Calculated properties

Crystal & Symmetry & System & Method & Remark & Result \\
\hline
9R-barium germanate & - & - & SCAN+rVV10 & - & m$_h$* (harmonic average over directions) 1.816 m_e \\
TiNbGa$_6$ & P4/mmm, #123 & lead-on-gallium substitution (next to 8 Ga and 4 Nb), 1 out of 24 & HISS & - & near-Fermi-level density of states (DOS, window half-width ≈ 0.4 eV) 0.188 states/eV per atom \\
CdHg4SSe4 & Imm2 & (010) surface, 4.3 Å film & HSE & - & calculated direct gap E$_g$,dir 1.948 eV \\
Ba$_2$CuN$_2$(100) & I4/mmm, #139 & 6.0 Å thin film & GGA-PBEsol & - & near-Fermi-level density of states (DOS, window half-width ≈ 0.2 eV) 0.555 states/eV per atom \\
tantalum disilicide & P3$_2$12, #153 & titanium-on-silicon substitution, 1 out of 18 & r²SCAN & - & lattice parameter a 4.783 Å; cell length c 6.633 Å; ⟨d$_{NN}$⟩ (dopant site, 14-fold coordination) 2.863 Å; relative change in volume per atom 1.344 % \\
inverse perovskite Ti$_3$InN & - & iron-on-indium substitution, 1 out of 8 & GGA-PBEsol & doubtful: the moment doesn't fit the electron count, so bands are partly filled on this k-mesh & total magnetic moment per cell 2.879 μB; maximum local spin moment 2.006 μB \\
SrCaSb & I4/mmm, #139 & - & r2SCAN+D3(BJ)+SOC & doubtful & electron effective mass m* 0.68 m_e \\
MnPt$_3$Cu(001) & Cmcm, #63 & 7.7 Å thin film & HSE12s & not the ground state & calculated electronic band gap 0.00 eV \\
Ca$_2$BiO$_4$ & I4$_1$/amd, #141 & antimony-on-bismuth substitution, 1 out of 4 & GGA-PBEsol & - & near-Fermi-level density of states (DOS, window half-width ≈ 0.4 eV) 0.246 states/eV per atom \\
Ni2AuIn2 & P3m1 & Pd substituting for Au (6-fold site), 1 in 6 & GGA-PBEsol & - & energy of substitution 0.05 eV \\
TaCo$_7$ & Fm$\bar{3}$m, #225 & hafnium-on-tantalum substitution, 1 out of 4 & r²SCAN & doubtful & energy of substitution -0.24 eV \\
Hf$_2$MoPtSi$_2$ & Pmc2$_1$, #26 & - & r²SCAN & - & lattice parameter a 3.785 Å; b 7.742 Å; cell length c 6.693 Å; volumetric mass density 11.92 g/cm^3; average nearest-neighbour interatomic distance 2.559 Å; shortest interatomic distance 2.456 Å \\
Pb3SSeTe & P3m1 & neutral Te vacancy (site 1 of 2), 36-atom cell, from the pure elements & r²SCAN & - & E$_f$ 2.18 eV \\
ordered Hf$_{0.5}$Zr$_{0.5}$NbN$_2$ & C2/m, #12 & - & PET-OMat-S (machine-learned potential) & - & isotropic shear modulus μ (Hill approximation) 128.1 GPa; VRH-averaged elastic modulus E 330.6 GPa; VRH Poisson's ratio 0.290 \\
IrGaGe$_2$(110) & Cmcm, #63 & 7.1 Å thin film & HSEsol & doubtful: it includes the strain energy of another functional's geometry & γ$_{surf}$ 1.48 J/m^2 \\
MgLu$_2$TiO$_6$(11$\bar{2}$0) & R$\bar{3}$, #148 & 5.4 Å thin film & r2SCAN+rVV10 & - & γ$_{surf}$ 1.41 J/m^2 \\
ordered SnGe$_{1.5}$Si$_{0.5}$N$_4$ & R3m, #160 & neutral antisite tin on the germanium sublattice, pure-element reservoirs, 28-atom supercell & r²SCAN & - & E$_f$ 0.74 eV \\
ScFeC$_2$(100) & P4/nmm, #129 & 9.9 Å thin film & MGGAC & - & magnetization M 0.51 μ_B/atom \\
Fe$_3$Co$_8$Pd$_2$ & C2/m, #12 & - & GGA-PBEsol & - & heat of formation 0.05 eV per atom \\
ordered Mg$_{0.5}$Hg$_{0.5}$Te$_{0.25}$Se$_{0.75}$ & Pm, #6 & - & GGA-PBEsol & - & heat of formation -0.61 eV per atom \\
tungsten tetraboride(10$\bar{1}$0) & P6$_3$/mmc, #194 & 5.1 Å thin film & GGA-PBEsol & - & WF 4.87 eV \\
A15 Nb3Al & Pm-3n & Re substituting for Nb, 1 in 24 & r²SCAN & - & near-Fermi-level density of states (DOS, window half-width ≈ 0.4 eV) 1.120 states/eV per atom \\
TaWC & P$\bar{3}$m1, #164 & neutral carbon monovacancy (next to 6 Ta), periodic cell with 48 atoms & HSE & - & near-Fermi-level density of states (DOS, window half-width ≈ 0.4 eV) 0.338 states/eV per atom \\
MgScNO & P4/mmm, #123 & neutral oxygen monovacancy, periodic cell with 32 atoms & r2SCANh & - & calculated electronic gap between occupied and empty levels 0.939 eV \\
TaFeP & Pnma & - & MS1 & doubtful: it includes the strain energy of another functional's geometry & heat of formation -0.72 eV per atom \\
BaInAs & Pnma, #62 & - & r²SCAN & - & mean atomic volume 32.3 Å³/atom \\
MgSc2Zn & P4mm & (110) surface, 8.9 Å film & HSEsol & doubtful: it includes the strain energy of another functional's geometry & γ$_{surf}$ 1.14 J/m^2 \\
ordered Cd$_{0.25}$Hg$_{0.25}$Zn$_{0.5}$Te & I$\bar{4}$, #82 & - & PET-OMat-S (machine-learned potential) & - & incompressibility 38 GPa \\
Ba4MgCd3 & Im-3m & - & PET-OMat-S (machine-learned potential) & - & isotropic shear modulus μ (Hill approximation) 12.15 GPa; VRH-averaged elastic modulus E 29.68 GPa; highest zone-center phonon frequency of the computed cell 143.4 1/cm; ΔE$_{mix}$ vs. Pmma BaMg and Pmma BaCd 4.753 meV atom⁻¹; VRH Poisson's ratio 0.221; longitudinal sound speed in the polycrystalline material 2.666 km/s \\
LaInOSe$_2$(100) & P4/nmm, #129 & 8.2 Å thin film & GGA-PBEsol & - & EA 3.34 eV \\
SnGe5 & P-3m1 & - & HSE12 & - & near-Fermi-level density of states (DOS, window half-width ≈ 0.4 eV) 0.075 states/eV per atom \\
YHfP$_2$ & R$\bar{3}$m, #166 & - & PET-MAD-S 1.6 (machine-learned potential) & - & isotropic shear modulus μ (Hill approximation) 68.31 GPa; VRH-averaged elastic modulus E 169.7 GPa; c$_{11}$ 195.7 GPa; c$_{12}$ 51.32 GPa; c$_{13}$ 80.70 GPa; c$_{33}$ 170.6 GPa \\